Simulation summary

When Ra₃SiO₅ (space group I4/mcm, #140) is calculated with DD-r2SCANH with spin-orbit coupling, the theoretical band gap Eg is 5.83 eV.

When a (010)-oriented Ca₂Ni₉Ga surface (space group Cmmm, #65) is calculated with r2SCAN, the surface energy γ is 1.62 J/m2.

When a neutral Tl vacancy in Tl₄PbTe₃ (space group I4/mcm, #140) (Tl-rich conditions) is calculated with r2SCAN+rVV10, the formation energy E_f is 0.74 eV.

We ran r2SCAN on Y₁₅AuSi₁₆ (space group Cmm2, #35) and found that its formation energy per atom is -0.82 eV atom⁻¹.